Computed values

Compound, Space group, Method, Result
PoSe2, P-3m1, vdW-DF-cx, energy per unit area required to peel a layer from the bulk 22.6 meV Å⁻²
La4N2Se3, C2/m, DFT-PBE, calculated smallest direct gap 1.48 eV